Simulation summary

[ωB97M-V/SMD//B3LYP-D4] second intermediate in the aqueous oxidation of the Ge-Si bond of Ge(OH)3-SiH3 (a cluster model of SiGe) by H2O2 with HCl, 3 further explicit waters, etchant at 1 mol/L, its parts already together, multistep oxidation; at this point: with the bond broken and nothing in its place: intrinsic atomic orbital partial charge on the central germanium atom = 0.93 e, IAO charge on the leaving Si = 0.97 e
[ωB97M-V/SMD//B3LYP-D4] wet-etch intermediate for aqueous cleavage of the Ge-Si bond in Ge(SiH3)(OH)2-SiH3, a cluster model of SiGe, by water, 6 further explicit waters, in pure water, direct path with no adduct; at this point: with the bond broken and a new group on the center: intrinsic atomic orbital partial charge on the central germanium atom = 1.31 e, IAO charge on the leaving Si = -0.28 e